monoclinic Ga$_{2}$O$_{3}$, Ga-site Ta, on the 4i site with 6 O neighbours at a mean 2.00 Å, with the pure elements as reservoirs by rev-vdW-DF2 with HSE06 band edges (remark: a lower state may be missing; not checked against measurements) → energy of defect formation with the Fermi level at the gap centre -3.58 eV, thermodynamically stable charge state at E$_{F}$ = E$_{VBM}$ + E$_{g}$/2 2 e
amorphous In2O3, O atom (bonded to 4 In at 2.12 to 2.42 Å), defect-free, quenched sample 3 by r²SCAN with semicore states (remark: such values missed their lab check; a learned potential made the glass; the sign means little, as η is near 1) → oxygen-17 quadrupolar coupling C_Q -2.16 MHz
cluster of 3 copper atoms on adsorbate-free CoSi$_{2}$(111) whose surface is a Si-Co-Si trilayer, lowest form found, unreacted with the surface by r²SCAN+rVV10 (remark: this method missed its lab check) → −E$_{form}$ per atom of the adsorbed cluster, relative to isolated adatoms (positive = stable) -0.50 eV, formation energy per atom relative to the bulk metal -0.15 eV, per-atom atomisation energy of the adsorbed cluster into gas-phase atoms, leaving the clean slab 4.29 eV
InGaZnO$_{4}$ in a low-density amorphous state at 4.75 g/cm³, Ga atom (bonded to 4 O; 3.26 Å from the defect) at an O vacancy holding one H (charge -1; as H on metal; the missing O was bonded to 2 In and 1 Ga; nearest metals Ga at 1.6 Å, In at 2.3 Å, Ga at 3.3 Å, In at 3.6 Å and In at 3.7 Å) by r2SCAN (remark: not checked against measurements; a learned potential made the glass; metals trap two of the electrons, and in HSE06 such forms are almost never as stable as charge +1; without the cell's charged background, about 0.2 eV higher per unit of positive charge; with the core hole its sign may differ) → initial-state chemical shift of the Ga 1s binding energy from its mean in the defect-free film -0.40 eV, initial-state Ga 1s core-level binding energy shift relative to the same atom in the defect-free structure -0.22 eV
an O vacancy near the interface of SiO2 on Si0.75Ge0.25(110) strained to Si, 0.6 Å into the amorphous SiO2 from interface 2, at a site bonded to 2 Si by r2SCAN (remark: one site in one model; one charge is only metastable; the same calculation in HSE06 missed its lab check) → thermodynamic charge-state transition energy (+1/0) from the valence band top of Si$_{0.75}$Ge$_{0.25}$ -2.95 eV
aqueous reaction Si(OH)$_{3}$-OH + HF (Si-O bond cleavage), 1 further explicit water, etchant at 1 mol/L, associative path by LC-ωPBE-D3(BJ)/SMD//B3LYP-D4 (remark: this method missed its lab check) → Gibbs free energy of activation ΔG‡ at 25 °C for the greatest climb from the reactants or any previously reached minimum 82.4 kJ mol⁻¹, log10 of the Eyring rate constant per bond (s⁻¹) at 25 °C and 1 M etchant -1.6
SiO$_{2}$-on-silicon system with (001) substrate orientation, Si dangling bond (backed by three O) with added SH (charge 0; 3.3 Å into the amorphous SiO2 from the interface; nearest its centre are S at 0.8 Å, H at 1.2 Å and Si at 1.5 Å) in a stack by PBEsol on HSE06 geometries (remark: atoms' shifts narrowly missed their lab check; one small model of the interface) → initial-state O 1s XPS shift produced by the defect at a single atomic site 3.7 Å from its center -0.01 eV, initial-state Si 2p XPS shift produced by the defect at a single atomic site 3.8 Å from its center 0.08 eV, defect-induced ΔE$_{B}$(O 1s) (initial state, one atom 3.9 Å from the defect center, lower of 2 distinct values there) 0.03 eV, defect-induced O 1s core-level binding energy shift (initial-state approximation, single atom at 3.9 Å from the defect centre, higher-valued of 2 groups there) 0.11 eV, initial-state O 1s XPS shift produced by the defect at a single atomic site 4.0 Å from its center 0.02 eV, defect-induced ΔE$_{B}$(Si 2p) (initial state, one atom 4.0 Å from the defect center, lower of 2 distinct values there) 0.00 eV
gas-phase reaction YI3 + H2O → YI2(OH) + HI by transition-state theory on PBE0-D3(BJ) (remark: not checked against measurements; the saddle lies below the separated products; the reactants first form a complex; the barrier from the reactants' complex may be much higher) → log10(k′/s⁻¹), with k′ the pseudo-first-order rate constant at 100 Pa co-reactant and 200 °C 4.0, log10(k′/s⁻¹), with k′ the pseudo-first-order rate constant at 100 Pa co-reactant and 300 °C 4.6, log10(k′/s⁻¹), with k′ the pseudo-first-order rate constant at 100 Pa co-reactant and 400 °C 4.9
gas-phase ion-pair dissociation e⁻ + RhH(CO)$_{2}$ → Rh(CO)$_{2}$⁺ + H⁻ + e⁻ by ωB97M-V//ωB97X-D3(BJ) (remark: not checked against measurements; a ground state's spin is unsure) → thermochemical reaction threshold ΔE(0 K) 9.82 eV
tetragonal ZrO$_{2}$, K interstitial defect, in the growth that favours it most, with chemical potentials relative to the elements of -0.15 eV for K by r²SCAN with HSE06 band edges (remark: a lower state may be missing; not checked against measurements) → ΔE$_{f}$(q = +1) with the Fermi energy at the VBM 1.75 eV, ΔE$_{f}$(q = 0) with the Fermi energy at the VBM 6.61 eV, energy of defect formation with the Fermi level at the gap centre 4.61 eV
gaseous TeOF2, name: difluorooxotellurium by binary-encounter-Bethe (BEB) theory on Hartree-Fock orbitals with an ωB97M-V threshold (remark: not checked against measurements) → ionization rate constant K$_{iz}$ for Maxwellian electrons at T$_{e}$ = 2 eV 5.2e-17 m³/s, ionization rate constant K$_{iz}$ for Maxwellian electrons at T$_{e}$ = 3 eV 5.7e-16 m³/s, ionization rate constant K$_{iz}$ for Maxwellian electrons at T$_{e}$ = 5 eV 4.9e-15 m³/s, ionization rate constant K$_{iz}$ for Maxwellian electrons at T$_{e}$ = 10 eV 3.3e-14 m³/s
gas-phase reaction SiF2 → SiF + F by a collision-limit estimate on r²SCAN-D4//PBE0-D3(BJ) (remark: not checked against measurements) → log10 of an upper bound on the high-pressure rate constant in s⁻¹ at 200 °C -53.2, log10 of an upper bound on the high-pressure rate constant in s⁻¹ at 300 °C -41.0, log10 of an upper bound on the high-pressure rate constant in s⁻¹ at 400 °C -32.5
anatase phase of TiO$_{2}$, (001) film clamped to the lattice of LaNiO3, space group I41/amd, the ideal anatase cell's axes a ≤ b by LDA (remark: the same calculation in PBEsol on the r2SCAN+rVV10 structure missed its lab check) → electronic contribution to the permittivity along a 6.91, clamped-ion permittivity along the b axis 6.91, optical-frequency dielectric constant for E ∥ c 6.32
the gas-phase dissociative ionization e⁻ + MgCl(OtBu) → Mg(OtBu) + Cl⁺ + 2 e⁻ by B2GP-PLYP-D3(BJ)//ωB97X-D3(BJ) (remark: not checked against measurements) → thermochemical reaction threshold ΔE(0 K) 17.61 eV
ZB GaN containing 29.2% scandium (cation basis), stress-free, one quasi-random Ga34Sc14N48 cell by r²SCAN+rVV10 → average QTAIM atomic charge of Ga 1.62 e, average QTAIM atomic charge of Sc 1.88 e, average QTAIM atomic charge of N -1.70 e
La/Al co-doped SrTiO$_{3}$ perovskite (1 La replacing Sr and 1 Al replacing Ti per 4 f.u.), lowest arrangement found, (110) film at 0% biaxial strain, space group P1, pseudocubic axes a ≤ b by PBEsol (remark: not checked against measurements; for one orientation of the dopants; the cell is polar, so this may be a frozen ferroelectric's response; omits the quantum motion that keeps real SrTiO3 non-polar; includes local shifts around the defects) → ionic polarization P$_{ion}$ (nominal charges) 4.1 μC cm⁻²
reaction of adsorbed Al(CH3CH(CH2)CH3)2 with adsorbed RhCl(PF3)2 to give adsorbed Al(CH3CH(CH2)CH3)2Cl and Rh(PF3)2 on the Al/Rh-terminated (110) surface of RhAl by rev-vdW-DF2 (remark: this method missed its lab check; no saddle, as the path falls straight to the products) → maximum energy along the proposed reaction path, relative to the separately adsorbed reactants 0.11 eV
gas-phase reaction Hf(OEt)4 + HF → HfF(OEt)3 + EtOH by transition-state theory on CCSD(T)//PBE0-D3(BJ) (remark: not checked against measurements; the reactants first form a complex; the barrier from the reactants' complex may be much higher) → log10(k′/s⁻¹), with k′ the pseudo-first-order rate constant at 100 Pa co-reactant and 200 °C 5.6, log10(k′/s⁻¹), with k′ the pseudo-first-order rate constant at 100 Pa co-reactant and 300 °C 4.9, log10(k′/s⁻¹), with k′ the pseudo-first-order rate constant at 100 Pa co-reactant and 400 °C 4.4
wurtzite AlN, Al vacancy defect adjacent to N-site O, charge +1, spin 3/2, about Cs symmetry, nucleus: Al with 4 N at 1.87 to 1.89 Å, 1.89 Å from the atom with the most spin by DD-PBE0 on HSE06 geometries (remark: a state with opposed spins is lower; the ground state is unsure) → aluminum-27 nuclear quadrupole coupling eQV_zz/h 4.04 MHz, Voronoi spin population of the atom 0.000 electrons
pristine Co(0001), reaction Hf(NMe2)4 → C8H23HfN4* + H* (by C-H scission; Hf(NMe2)4 = tetrakis(dimethylamido)hafnium) at a full inhibitor layer of aniline (bound by aniline → C6H6N* + ½ H2; 2.0 per nm²), less one molecule per cell,, 1.47 nm² cell by r²SCAN+rVV10 (remark: not checked against measurements; no path to this product was searched) → energy of the adsorbed products relative to the separated reactants -1.83 eV
one Pd atom on free-standing monolayer 1H-MoS2 with one S vacancy in the upper face, at 4% biaxial tension by RPBE on r²SCAN+rVV10 geometries (remark: not checked against measurements; from below, a trap on the path costs more to leave) → activation energy for passing through the sheet from above, starting from the landing site 4.08 eV, energy barrier for penetration through the sheet from below, measured from the landing site 2.30 eV
RuCl(CO)$_{3}$* → RuCl(CO)$_{2}$* + CO* on Ru(0001) by rev-vdW-DF2 (remark: this method puts whole depositions too far uphill) → reaction energy with each species adsorbed separately 0.24 eV
initially bare β-Si3N4(10-10), after adsorbing 6.0 Cl per nm², removal of one surface atom as SiCl4(g), 1.32 nm² cell by RPBE//r²SCAN+rVV10 (remark: not checked against measurements; a rebuilt layer, which a real surface needn't reach; an upper bound) → energy required for removal at the least strongly held site found, any ligands being taken from the surface 3.89 eV
a 5-atom Mo cluster on TiN(111), with a full layer of F in the places of the next N, lowest heaped or upright form by r²SCAN+rVV10 (remark: an idealized termination) → closest Mo···Mo contact within the cluster 2.21 angstrom, nearest-neighbour distance to surface F 2.20 angstrom, Q$_{Bader}$ of the cluster 0.98 e, Hirshfeld-partitioned net spin moment on the supported cluster 1.0 μB, adhesion energy relative to the free cluster frozen in its supported geometry (positive = bound) 1.99 eV
L12 ZrRh$_{3}$ by PBEsol (remark: not checked against measurements) → electron-phonon coupling constant λ 0.390, transport electron-phonon coupling constant λ$_{tr}$ 0.393, ω$_{log}$ 19.1 meV
zinc-blende GaAs [F-43m], Si on Ga's site next to a vacancy of As, net spin 0 μB at charge 0 and 1 μB at charge -1 by r2SCAN (remark: the same atoms are lower as another defect; one vibration describes it poorly; such values missed their lab check) → Huang–Rhys factor on the q = 0 potential energy surface, starting from the q = -1 structure 27, energy of the effective phonon mode at charge 0, 1D configuration coordinate for the 0/-1 transition 11 meV, Huang–Rhys factor on the q = -1 potential energy surface, starting from the q = 0 structure 41, energy of the effective phonon mode at charge -1, 1D configuration coordinate for the 0/-1 transition 11 meV, PL FWHM (0 K, hole capture, initial charge -1) 0.10 eV
polar Pca2₁ phase of Hf$_{0.5}$Zr$_{0.5}$O$_{2}$ with 3.12 cat.% Co and compensating vacancies on 1.56% of O sites, stress-free, one quasi-random Zr16Hf15CoO63 cell, uniform polarization reversal with oxygen crossing the cation planes, through Pbcm by LDA (remark: not checked against measurements) → polarisation switching barrier 139.6 meV per formula unit, energy of the switched state referenced to the as-built state, dopants staying on the same sites 0.2 meV per formula unit, half the switched polarization along c 66.1 μC cm⁻²
interstitial H in a stack of orthorhombic Hf0.5Zr0.5O2 between W(001) electrodes with 6.0 more O per nm², 8.5 Å from the electrode's outer plane at interface 2, in the orthorhombic Hf0.5Zr0.5O2, 7.5×10¹³ per cm² by LAK (remark: one site in one model; only one void was searched; not checked against measurements) → E$_{f}$(E$_{F}$,electrode) relative to molecular H$_{2}$ 1.10 eV
RuAl [Pm-3m], Fe on Al's site at the top of the slip by [001] on (110) by RPBE on r²SCAN geometries (remark: not checked against measurements; the straight path's top, though a path that relaxes sideways is lower) → ΔE$_{seg}$ (site adjacent to the fault plane, nearest position, negative = segregation favored) 0.578 eV, ΔE$_{seg}$ (most favorable site near the fault, negative = segregation favored) 0.006 eV
breakup of the free CoO⁺ molecular ion into atomic cobalt and O⁺ by ωB97M-V//ωB97X-D3(BJ) (remark: not checked against measurements; the double hybrid and the other functionals disagree) → D(0 K) 9.15 eV
zinc-blende GaP [F-43m], O on P's site, in its lowest form at each charge by HSE06 (remark: not checked against measurements) → acceptor ionization energy (0/-) 1.48 eV, pressure derivative of the (0/-1) level position above the valence-band maximum -19 meV/GPa, shift per unit pressure of the (0/-1) trap depth measured from the conduction band edge, E$_{C}$ − E$_{T}$ -1 meV/GPa
amorphous Al$_{2}$O$_{3}$ with 7.2 OH/nm², reaction MoCl5 → MoCl4* + Cl* at a full inhibitor layer of methanesulfonic acid (bound by MeSO3H + OH* → CH3SO3* + H2O; 3.6 per nm²), less one molecule per cell,, 1.11 nm² cell, gas at 10 Pa by transition-state theory on rev-vdW-DF2//r²SCAN+rVV10 (remark: not checked against measurements; an unconfirmed saddle; one patch of a glass that a learned potential made; the product can fall back, so it assumes a further step that takes 1 s; the slab has a lower form; with estimated vibrations) → log10 of the net rate per site in s⁻¹ at 250 °C, ignoring competing reactions -3.1, log10 of the net rate per site in s⁻¹ at 400 °C, ignoring competing reactions -5.5, log10 of the net rate per site in s⁻¹ at 550 °C, ignoring competing reactions -7.0